DFT results

Crystal	Space group	Case	Functional	Remark	E_vac − E_F [eV]	expt.
(001)-oriented Mo surface	-	d_slab = 7.8 Å	PBEsol	-	4.07	work function = 4.4 eV (single crystal, (001) face)
(11-20)-oriented FeCo surface	P-6m2, hexagonal	d_slab = 7.4 Å	PBE	doubtful	4.55	-